First-principles data

clean Si(111)-2×2 with adatoms, band of the bend of SiH bonded to four Si (2 modes per cell) at the reacting site after the step SnH4(g) → SnH3* + H* (at an adatom and the nearest rest atom (bare Si and bare Si)), 1.5 nm² surface cell; DFT (PBEsol) (remark: the product may have lower forms); intensity-weighted centroid of the harmonic frequencies 541 cm-1